DFT-r2SCAN run on Gd2 La2 N1 O3 (Pm, No. 6) finished: energy of formation = -2.75 eV per atom
WC run on Br4 Cd1 H4 Hg3 (P1, No. 1) (remark: doubtful: it includes the strain energy of another functional's geometry) finished: energy of formation = -0.36 eV per atom
DFT-r2SCAN run on Ba1 Ge3 Pd1 (I4mm, No. 107), ε_[110] = -1%, uniaxial finished: volume = 21.7 Å³ per atom
DFT-HSE06 run on Ta2AlC MAX phase finished: lowest optical phonon at the zone centre (negative if imaginary) = 65.89 cm⁻¹